Simulation summary

With rVV10, we obtain for Pt2Si3C3Sn2 [P3m1] a density of 8.015 g/cm³, a mean distance to the nearest neighbour of 2.101 Å, a lattice constant a of 3.263 Å, a lattice constant c of 16.81 Å and a mean distance from the Pt site to its first shell of neighbours of 2.448 Å.
Calculations on CoCuAl2 [No. 160] with EAM (force field) (remark: doubtful: it relaxed to a cell whose proportions differ from the given one's by over 8%) yield an elastic constant C44 of 34.29 GPa, a Poisson's ratio (Hill average) of 0.325, a longitudinal speed of sound in a polycrystal of 5.069 km/s, a transverse speed of sound in a polycrystal of 2.579 km/s and an elastic Debye temperature of 357.0 K.
Calculations on In2AlAsSb2 [No. 44] (under biaxial strain of +1.2% in the (100) plane) with PET-OMAD-S+D3(BJ) (machine-learned potential) yield an energy relative to the unstrained cell of 2.430 meV/atom and a mean in-plane stress, positive in tension of 1.125 GPa.
With MACE-MPA-0 (machine-learned potential), we obtain for AgSbTi2O6 [No. 146] an elastic constant C44 of 0.72 GPa and a Poisson's ratio (Hill average) of 0.339.
Calculations on Ti9Nb [No. 187] with GFN1-xTB (tight binding) yield a volume of 17.2 Å³/atom.
With GGA-PBEsol, we obtain for a sheet of NiO (on the lattice of CuO) a work function of 5.04 eV.
With HSE06@PBE, we obtain for GeZrO3 [No. 87] (under an applied pressure of 1.5 GPa) a calculated band gap of 2.80 eV.
Calculations on CsCl-type GdCd [Pm-3m] (on the lattice of GdMg) with GGA-PBEsol yield a mean distance to the nearest neighbour of 3.273 Å and a mean distance from the Cd site to its 8 nearest neighbours of 3.273 Å.